Within DFT (PBEsol), GeSi8C (space group Cm) is found to have a Voigt–Reuss–Hill shear modulus of 67.04 GPa, a modulus of elasticity (Hill average) of 164.7 GPa, a Poisson's ratio from the Hill-averaged bulk and shear moduli of 0.228 and an empirical Vickers hardness estimate of 10.12 GPa.
Within r2SCAN meta-GGA, LiCu2AgZrSe4 (space group P-42m) (remark: doubtful: the cell and its end members may not have kept one structure) is found to have an energy relative to the composition-weighted average of LiAg3ZrSe4 and LiCu3ZrSe4 in their P-43m forms of -13.03 meV per atom.